Computed values

trigonal yttrium oxide fluoride, Pt substitutional on Y by r²SCAN => Bader charge on Pt for defect charge state q = +3 2.02 e, Bader charge on Pt for defect charge state q = +2 1.85 e, Bader charge on Pt for defect charge state q = 0 1.16 e, Bader charge on Pt for defect charge state q = -1 0.82 e, Bader charge on Pt for defect charge state q = -3 -0.16 e
zinc-blende ZnSe in F-43m, interstitial Pt by r²SCAN => Bader charge on Pt for defect charge state q = +2 -0.06 e, Bader charge on Pt for defect charge state q = +1 -0.28 e, Bader charge on Pt for defect charge state q = 0 -0.43 e